First-principles data

[DFT-LDA] tetragonal cesium superoxide, at 2 gigapascals: DOS within ~0.2 eV of EF = 1.966 states/eV per atom, average band velocity magnitude at EF = 1.217 10⁵ m/s
[DFT-LDA] cubic YZrPt4 (F-43m), at 15 gigapascals: DOS within ~0.2 eV of EF = 0.572 states/eV per atom